Computed values

- second transition state in the aqueous oxidation of the Si-H bond of Si(AsH2)(SiH3)(OH)-H (a cluster model of silicon with arsenic) by H2O2, 3 further explicit waters, etchant at 1 mol/L, multistep oxidation; at this point: H-O forms, Si-H breaks, O-O breaks and H transfer: B3LYP-D4/C-PCM Si(central)–H(leaving) bond length 1.601 Å, imag. freq. (abs. value) 574 cm-1
- gas-phase reaction Si(CH3)3(N(CH3)2) + SiH(NH2)3 → SiH(CH3)3 + Si(NH2)3(N(CH3)2), second reactant: a molecular model of a hydride on nitride; surface modeled: silicon nitride: ωB97X-D3(BJ) length of the new silicon–hydrogen bond in the first reaction product 1.49 Å, Mayer bond order of the new Si-H bond in the first product 0.94, Hirshfeld atomic charge of silicon in product 1 0.36 e, Si–N internuclear separation for the new bond in the second-listed product 1.72 Å, Mayer's bond order for the new silicon-nitrogen bond in the second-listed product 1.11, q_Hirshfeld(Si) in product 2 0.47 e
- gaseous SiH2(OEt)⁺, singlet, cation of: ethoxodihydridosilicon: ωB97X-D3(BJ) centre-to-ligand Si–H distance 1.463 Å, distance between Si and O 1.553 Å, H–Si–H angle 123 deg, smallest ∠(H–Si–O) 115 deg, θ_max(H–Si–O) 122 deg
- gas-phase oxidative addition Cu(hfac) + SiH4 → CuH(SiH3)(hfac), hfac: hexafluoroacetylacetonate: ωB97X-D3(BJ) (remark: a species has a lower, rearranged form; a species is a high-lying triplet, not what would really form) internuclear distance R(Si-H) of the ruptured bond in the reaction product 2.58 Å, BO_Mayer(Si–H) of the broken bond in the product 0.05, product Cu-Si bond length (bond formed by the reaction) 2.49 Å, Mayer bond index for the Cu-Si bond formed in the product 0.46, product Cu-H bond length (bond formed by the reaction) 1.54 Å, Mayer bond index for the Cu-H bond formed in the product 0.81
- first transition state in the aqueous cleavage of the Si-H bond of Si(GeH3)2(OH)-H (a cluster model of SiGe) by F⁻, 3 further explicit waters, etchant at 1 mol/L, associative path; at this point: Si-F forms: B3LYP-D4/C-PCM Si(central)–H(leaving) bond length 1.486 Å, imag. freq. (abs. value) 120 cm-1, forming Si–F bond distance 2.143 Å, bond angle between the attacking and departing groups 81 deg
- transition state of the gas-phase silylation SiH(N(CH3)2)3 + SiH4 → CH3N(CH3)Si(N(CH3)2)(SiH3)N(CH3)CH3 + H2, singlet pathway: ωB97X-D3(BJ) Si-H distance (shorter breaking bond) 1.73 Å, Si-H Mayer bond order (shorter breaking bond) 0.36, Si-H distance (longer breaking bond) 1.88 Å, Si-H Mayer bond order (longer breaking bond) 0.29, silicon–silicon separation in the developing bond 2.64 Å, Si-Si Mayer bond order (forming bond) 0.50
- intermediate in the aqueous cleavage of the Si-H bond of SiH(SiH3)2-H (a cluster model of silicon) by F⁻, 1 further explicit water, etchant at 1 mol/L, associative path; at this point: adduct: B3LYP-D4/C-PCM Si(central)–H(leaving) bond length 1.494 Å, silicon–fluorine distance in the new bond 1.909 Å, bond angle between the newly attached and departing groups 86 deg
- addition reaction MoOCl3 + SiH4 → MoH(SiH3O)Cl3 in the gas phase: ωB97X-D3(BJ) internuclear distance R(Si-H) of the ruptured bond in the reaction product 4.57 Å, BO_Mayer(Si–H) of the broken bond in the product 0.00, product Mo-H bond length (bond formed by the reaction) 1.65 Å, Mayer bond index for the Mo-H bond formed in the product 0.93, product Si-O bond length (bond formed by the reaction) 1.69 Å, Mayer bond index for the Si-O bond formed in the product 0.90
- gaseous SiH(NMe2)2⁺, singlet, cation of: bis(dimethylamido)hydridosilicon: ωB97X-D3(BJ) centre-to-ligand Si–H distance 1.466 Å, centre-to-ligand Si–N distance 1.648 Å, H-Si-N bond angle 117 deg, N–Si–N angle 126 deg
- gaseous SiH2(NH2)2⁺, doublet, cation of: diaminosilane: ωB97X-D3(BJ) centre-to-ligand Si–H distance 1.464 Å, centre-to-ligand Si–N distance 1.754 Å, H–Si–H angle 120 deg, smallest ∠(H–Si–N) 110 deg, θ_max(H–Si–N) 111 deg, N–Si–N angle 91 deg
- first transition state in the aqueous cleavage of the Si-H bond of Si(OSiH3)(SiH3)2-H (a cluster model of silicon's native oxide) by OH⁻, 3 further explicit waters, etchant at 1 mol/L, associative path; at this point: Si-O forms and H transfer: B3LYP-D4/C-PCM Si(central)–H(leaving) bond length 1.479 Å, imag. freq. (abs. value) 362 cm-1, forming Si–O bond distance 2.558 Å, bond angle between the attacking and departing groups 74 deg
- gaseous SiHFClBr⁺, doublet, cation of: bromochlorofluorosilane: ωB97X-D3(BJ) distance between Si and H 1.456 Å, distance between Si and F 1.554 Å, distance between Si and Cl 2.030 Å, distance between Si and Br 2.277 Å, Br-Si-Cl bond angle 83 deg, Br-Si-F bond angle 110 deg
- transition state of the gas-phase oxidative addition Rh(hfac)(CO)2 + SiH4 → RhH(SiH3)(hfac)(CO)2, singlet path; hfac: hexafluoroacetylacetonate: ωB97X-D3(BJ) r(Si–H) for the bond being broken 1.59 Å, Si–H Mayer BO (bond being broken) 0.61, forming Rh–Si bond length 2.59 Å, BO_Mayer(Rh–Si) of the forming bond 0.47, forming Rh–H bond length 1.80 Å, BO_Mayer(Rh–H) of the forming bond 0.36
- vapor-phase abstraction reaction of SiH2Cl2 with chlorine atoms producing SiHCl2 and HCl: ωB97X-D3(BJ) internuclear separation of the reacting Si–H bond in the first reactant 1.47 Å, Si–H Mayer bond order in the first reactant (reacting bond) 0.94, q_Hirshfeld(Si) in the first reactant 0.35 e
- the gas-phase protolysis SiHCl3 + HN(CH3)2 → SiCl3N(CH3)2 + H2: ωB97X-D3(BJ) internuclear separation of the reacting Si–H bond in the first reactant 1.47 Å, Si–H Mayer bond order in the first reactant (reacting bond) 0.94, q_Hirshfeld(Si) in the first reactant 0.35 e, length of the reacting H–N bond in the second reactant 1.01 Å, Mayer bond order (MBO) of the reactive H–N bond in the second reactant 0.98
- the reactant complex of the gas-phase protolysis SiH3N(CH3)2 + HCl → SiH2ClN(CH3)2 + H2, singlet: ωB97X-D3(BJ) length of the Si–H bond that is cleaved in the reaction 1.48 Å, MBO(Si–H) for the bond broken during the reaction 0.96, length of the H–Cl bond that is cleaved in the reaction 1.35 Å, MBO(H–Cl) for the bond broken during the reaction 0.85, Si–Cl distance (bond formed in the reaction) 3.90 Å, MBO of the Si–Cl bond that forms in the reaction 0.02
- second transition state in the aqueous cleavage of the Si-H bond of Si(SiH3)(SnH3)(OH)-H (a cluster model of SiGeSn) by OH⁻, 3 further explicit waters, etchant at 1 mol/L, associative path; at this point: Si-H breaks: B3LYP-D4/C-PCM Si(central)–H(leaving) bond length 3.339 Å, imag. freq. (abs. value) 118 cm-1
- gas-phase silylation TS for SiH3N(CH3)2 + SiH4 → CH3N(CH3)SiH2SiH3 + H2, singlet pathway: ωB97X-D3(BJ) Si-H distance (shorter breaking bond) 1.68 Å, Si-H Mayer bond order (shorter breaking bond) 0.51, Si-H distance (longer breaking bond) 1.84 Å, Si-H Mayer bond order (longer breaking bond) 0.34, silicon–silicon separation in the developing bond 2.53 Å, Si-Si Mayer bond order (forming bond) 0.62
- gaseous SiH2⁻, doublet, anion of: silylene: ωB97X-D3(BJ) centre-to-ligand Si–H distance 1.546 Å, H–Si–H angle 93 deg
- the intermediate in the aqueous cleavage of the Si-H bond of SiH3-H by F⁻, 3 further explicit waters, etchant at 1 mol/L, associative path; at this point: adduct: B3LYP-D4/C-PCM Si(central)–H(leaving) bond length 1.569 Å, silicon–fluorine distance in the new bond 1.902 Å, bond angle between the newly attached and departing groups 178 deg
- gaseous SiHCl3⁻, doublet, anion of: trichlorosilane (TCS): ωB97X-D3(BJ) distance between Si and H 1.486 Å, shortest central atom–ligand distance d(Si–Cl) 2.119 Å, largest Si–Cl separation between centre and ligand 2.270 Å, minimum bond angle θ(Cl–Si–Cl) 98 deg, largest ∠Cl–Si–Cl 160 deg, smallest ∠(Cl–Si–H) 94 deg
- the third transition state in the aqueous cleavage of the Si-H bond of Si(SiH3)(PH2)(OH)-H (a cluster model of silicon with phosphorus) by F⁻, 3 further explicit waters, etchant at 1 mol/L, associative path; at this point: 2 H transfers: B3LYP-D4/C-PCM Si(central)–H(leaving) bond length 4.529 Å, imag. freq. (abs. value) 1160 cm-1
- gaseous SiH2(PH3): PBE0-D3(BJ) Si-H bond length (central atom to ligand) 1.526 Å, Si-P bond length (central atom to ligand) 2.290 Å, IAO charge on the central Si -0.14 e, net atomic charge of the central silicon atom by Bader partitioning 1.35 e
- first transition state in the aqueous cleavage of the Si-H bond of Si(SiH3)(CH3)(OH)-H (a cluster model of silicon with carbon) by HF, 3 further explicit waters, etchant at 1 mol/L, associative path; at this point: Si-F forms and 2 H transfers: B3LYP-D4/C-PCM Si(central)–H(leaving) bond length 1.482 Å, imag. freq. (abs. value) 445 cm-1, forming Si–F bond distance 2.053 Å, bond angle between the attacking and departing groups 80 deg